| Crystal | Symmetry | System | Functional | Remark | Result |
|---|---|---|---|---|---|
| monoclinic S3 Zr1 | P2<sub>1</sub>/m | - | DFT (LDA) | - | volume per atom 19.5 Å3/atom |
| orthorhombic B1 C3 K2 N3(010) | Fdd2 | 10.0 Å film | DFT-HSE06 | - | calculated smallest valence-to-conduction band gap at the same k-point 3.158 eV |
| monoclinic Ge1 O10 Si4 | Cm | nitrogen substitutional on oxygen (site 3 of 7), 1 in 20 | r2SCAN+D3(BJ) | - | calculated HOMO-LUMO gap 1.871 eV |
| monoclinic Br6 Cd1 V2 | C2/m | two-dimensional structure, 1 layer | rVV10 | not the ground state | cleavage energy E<sub>cl</sub> 0.27 J m-2 |
| Hf2ZrS4Se2 | C2 | sheet, 2 layers | HSEsol | - | calculated band gap 1.59 eV |
| monoclinic Bi1 Sb3 Se4 Te2 | Cm | - | PET-OMat-S+D3(BJ) (machine-learned potential) | - | min. optical phonon freq. at Γ (imag. as negative) 38.27 cm^-1 |
| monoclinic Bi1 Nb1 Zr3(001) | C2/m | 11.0 Å film | SevenNet-0 (machine-learned potential) | - | surface energy 0.56 J m-2 |
| monoclinic C2 Mo2 Nb1 W1 | P2<sub>1</sub> | - | DFT-PBEsol | - | incompressibility 311 GPa |
| trigonal Cd2 Pb4 Se5 Te1(10-10) | P-3m1 | 3.7 Å film | TASK | - | electron affinity (EA) 3.31 eV |
| tetragonal Ca5 Ga1(101) | P4/mmm | 10.9 Å film | DFT-r2SCAN | - | electron work function 2.79 eV |
| trigonal Se3 Sn2 Sr1(10-10) | P-3m1 | 14.8 Å film | DFT-PBEsol | - | average nearest-neighbor distance ⟨d<sub>NN</sub>⟩ 2.834 Å; slab thickness d between the centres of the outermost atoms 13.53 Å; smallest interatomic separation 2.606 Å |
| orthorhombic Ga1 S8 Ti2 V2 | Imm2 | - | DFT-PBEsol | - | net magnetic moment μ 0.07 μB/atom |